{"compound": "HfO2", "space_group": "Pca21", "system": "N on O's site, on the O site with 3 Hf neighbours at a mean 2.10 Å, net spin 0 μB at charge +1 and 1 μB at charge 0", "method": "HSE06 + one-dimensional multiphonon theory", "remark": "a lower electronic state was found; the carrier changes its orbital on the way; one vibration describes it poorly; such values missed their lab check badly, and real capture can be far faster", "direct nonradiative multiphonon hole capture cross section at room temperature, initial charge state 0 [cm²]": 1.3e-15, "direct nonradiative multiphonon hole capture cross section at T = 150 K, initial charge state 0 [cm²]": 1.4e-15, "direct nonradiative multiphonon hole capture cross section at T = 450 K, initial charge state 0 [cm²]": 1.4e-15, "nonradiative hole capture coefficient at room temperature, direct multiphonon emission, for a centre initially in charge state 0 [cm³/s]": 8.1e-09, "activation energy of the hole capture cross section near 300 K for charge state 0 [eV]": 0.00}
{"compound": "4H-silicon carbide", "system": "carbon–phosphorus defect pair (C_Si–P_Si), on the quasi-cubic site of Si and the quasi-cubic site of Si, net spin 0 μB at charge +1 and 1 μB at charge 0", "method": "HSE06 + one-dimensional multiphonon theory", "remark": "one charge is never the lowest (negative U); from an extrapolated curve; other routes probably dominate; such values missed their lab check badly, and real capture can be far faster", "direct MPE electron capture cross section at room temperature (initial charge +1) [cm²]": 2e-19, "direct MPE electron capture cross section at 150 K (initial charge +1) [cm²]": 4.1e-23, "direct MPE electron capture cross section at 450 K (initial charge +1) [cm²]": 6.2e-18, "electron capture coefficient Cn at room temperature by direct multiphonon capture, initial charge state +1 [cm³/s]": 3.9e-12, "local Arrhenius activation energy of the electron-capture cross-section σn at about 300 K, trap charge +1 before capture [eV]": 0.26}